Computed values

AuNiPt in I4mm
functional: r2SCAN
resistivity times mean free path along worst axis: 20.4 ×10⁻¹⁶ Ω m²

MgO₃Zn₂ in P3̄m1
functional: r2SCAN
energy above hull: 68 meV/atom
cohesive energy: 4.21 eV/atom
density: 5.87 g/cm³

HNbSSe in R3m
functional: r2SCAN+rVV10
volume: 16.1 Å³ per atom

Ga₃N₂Y₇ in Cmmm
functional: r2SCAN
interband ε2 (0.5 eV): 26
interband ε2 (0.75 eV): 17
interband ε2 (1 eV): 15
interband ε2 (1.25 eV): 22
interband ε2 (1.5 eV): 24
interband ε2 (2 eV): 21

Cu2AuGeTe4 in I-42m
functional: r2SCAN+rVV10
volume: 27.0 Å³ per atom

Mo₃S₄Se₂ in P3m1
functional: r2SCAN+rVV10
electron mass (in the ab plane): 0.44 m_e

As₅Cu₄Sc₂ in I4/mmm
functional: r2SCAN
electrons per atom (filled shells, Sc 3d): 1.9
band centre from the Fermi level (filled shells, Sc 3d): -2.52 eV
electrons per atom (filled shells, Cu 3d): 9.7
band centre from the Fermi level (filled shells, Cu 3d): -3.12 eV
electrons per atom (filled shells, As 4s): 1.7
band centre from the Fermi level (filled shells, As 4s): -11.32 eV

Sc2Ni4Pd2B in P4/mmm
functional: r2SCAN
plasma frequency: 2.79 eV
rms Fermi velocity: 2.63 ×10⁵ m/s
resistivity times mean free path: 18.3 ×10⁻¹⁶ Ω m²
lowest plasma frequency: 1.82 eV
highest plasma frequency: 3.17 eV
resistivity times mean free path along best axis: 14.5 ×10⁻¹⁶ Ω m²

NpO₁₂Ta₃Tl₂ in R3̄m
functional: r2SCAN
field gradient Vzz (Tl): 2.78 ×10²¹ V/m²
field gradient's asymmetry (Tl): 0.00
field gradient Vzz (Np): -4.40 ×10²¹ V/m²
field gradient's asymmetry (Np): 0.00
field gradient Vzz (Ta): 25.1 ×10²¹ V/m²
field gradient's asymmetry (Ta): 0.11

NiPa₂Si₃ in Pmm2
functional: r2SCAN
absorption of a small sphere in water (400 to 700 nm): 14 μm²/μm³
absorption of a small sphere in water (700 to 1350 nm): 5.9 μm²/μm³

Mg14InAl in P4/mmm
functional: r2SCAN
bulk modulus: 42 GPa

LaZnBiO in P4/nmm
functional: r2SCAN
elastic constant (C11): 139 GPa
elastic constant (C12): 30.9 GPa
elastic constant (C13): 37.8 GPa
elastic constant (C33): 76.9 GPa
elastic constant (C44): 4.6 GPa
elastic constant (C66): 32.8 GPa

Bi₅ClSr₈ in I4̄
functional: r2SCAN+rVV10
electron density of states mass: 0.15 m_e
effective density of conduction states at 300 K: 1.4e+18 per cm³
distance to the next conduction band: 0.67 eV
hole mass: 0.53 m_e
hole density of states mass: 0.87 m_e
effective density of valence states at 300 K: 2.1e+19 per cm³

AuMg₆Pd₅ in Cmmm
functional: r2SCAN
mean Bader charge (Mg): 1.59 e
mean Bader charge (Pd): -1.56 e
mean Bader charge (Au): -1.75 e

La₂SSb in R3̄m
functional: r2SCAN+rVV10
unscreened plasma energy of free electrons: 3.56 eV
least unscreened plasma energy over polarisations: 3.43 eV
lowest plasmon: 1.26 eV
width of clear window above plasmon: 0.00 eV
sunlight absorbed by an opaque piece: 63 %
daylight through a 10 nm film: 53 %

CuRbTe₃V in P2₁/m
functional: r2SCAN+rVV10
mean Bader charge (Rb): 0.78 e
mean Bader charge (Cu): 0.18 e
mean Bader charge (V): 1.20 e
mean Bader charge (Te): -0.72 e

Cu₃Fe₂O₁₈Se₆ in P2₁/c
functional: r2SCAN+U
energy above hull: 6 meV/atom
density: 4.53 g/cm³

O₃RuSr in Cmcm
functional: r2SCAN
electron density of states mass: 3.5 m_e
effective density of conduction states at 300 K: 1.7e+20 per cm³
distance to the next conduction band of its spin: 0.00 eV
hole mass: 2.1 m_e
hole density of states mass: 17 m_e
effective density of valence states at 300 K: 1.7e+21 per cm³

AlI₃O₉ in P6₃
functional: r2SCAN shifted to the HSE06 gap
refractive index at 589 nm (across c): 2.09
refractive index at 589 nm (along c): 1.94

Ru₂Ti₃V in P4/mmm
functional: r2SCAN
absorption of a small sphere in water (400 to 700 nm): 8.1 μm²/μm³
absorption of a small sphere in water (700 to 1350 nm): 3.1 μm²/μm³

Cd₃Ga₂Te₆ in C2
functional: r2SCAN+rVV10
band centre from the valence band top (filled shells, Te 5s): -10.92 eV
electrons per atom (filled shells, Te 5p): 4.6
band centre from the valence band top (filled shells, Te 5p): -2.23 eV

As₄GeSi₂ in I4̄2m
functional: r2SCAN shifted to the HSE06 gap
computed onset above band gap: 1.12 eV
onset of direct absorption at 10 per μm: 1.98 eV
direct absorption at 589 nm: 19 per μm
efficiency of an ideal solar cell 0.5 μm thick by direct absorption: 7.7 %

Co₃Cs₂F₁₂Fe in R3̄m
functional: r2SCAN+U
states at the Fermi level: 0.14 per eV per atom

antipovite (Cu₅O₁₀P₂)
functional: r2SCAN
magnetic moment: 0.00 μB per atom